Calculated properties

When tetragonal RhPt2Zn3 [P4/mmm] is calculated with DFT (r2SCAN), the out-of-plane (c-axis) ρλ product is 22.27 10⁻¹⁶ Ω m².